First-principles data

Within DFT-r2SCAN, Al4CN3Ti8 [P-3m1] (uniaxial [1-100] strain of -3%) is found to have a mean lateral strain ε_lat of 0.609 %.
ordered SnS1.5Te0.5 [P3m1] (uniaxial [1-100] strain of +3%) was studied in rev-vdW-DF2, where its mean lateral strain ε_lat equals -1.061 %.
Within DFT-HSE06, AlAu3O6 [C2/m] (uniaxial [010] strain of +1%) is found to have a mean lateral strain ε_lat of -0.392 %.
Within DFT-r2SCAN, CMg2NTi4 [P-3m1] (uniaxial [0001] strain of -1%) is found to have a mean lateral strain ε_lat of 0.092 %.
Cd5MgSe4Te2 [P3m1] (-0.8% uniaxial strain along [11-20]) was studied in DFT-HSE06, where its mean lateral strain ε_lat equals 0.269 %.
NbO6Si2 [P-31m] (uniaxial [0001] strain of +0.75%) was studied in DFT-r2SCAN, where its mean lateral strain ε_lat equals -0.180 %.
ilmenite-type O3SnZn (uniaxial [0001] strain of -1%) was studied in DFT-HSE06, where its mean lateral strain ε_lat equals 0.210 %.
Within DFT-r2SCAN, Y4Zn3Ga [R-3m] (+1.2% uniaxial strain along [1-100]) is found to have a mean lateral strain ε_lat of -0.277 %.
Within DFT-HSE06, MgPbSnTe3 [P3m1] (+1.5% uniaxial strain along [0001]) is found to have a mean lateral strain ε_lat of -0.469 %.
Al3Cu3Ru [R3m] (uniaxial [11-20] strain of +2%) was studied in DFT-r2SCAN, where its mean lateral strain ε_lat equals -0.766 %.
Within HSE06+D3, Ga2TeS [P-3m1] (+0.8% uniaxial strain along [1-100]) is found to have a mean lateral strain ε_lat of -0.128 %.
C3P2Ta5 [R-3m] (uniaxial [0001] strain of +1.5%) was studied in DFT-r2SCAN, where its mean lateral strain ε_lat equals -0.514 %.
La5SbBi4 [I4/m] (+2% uniaxial strain along [001]) was studied in DFT-r2SCAN, where its mean lateral strain ε_lat equals -0.221 %.
BaPb2Zn [I4/mmm] (uniaxial [110] strain of +1.5%) was studied in DFT-r2SCAN, where its mean lateral strain ε_lat equals -0.460 %.
Within DFT-r2SCAN, ordered AlP0.2As0.8 [R-3m] (uniaxial [0001] strain of +1.2%) is found to have a mean lateral strain ε_lat of -0.329 %.
geikielite (MgO3Ti) (uniaxial [0001] strain of -3%) was studied in DFT-HSE06, where its mean lateral strain ε_lat equals 0.546 %.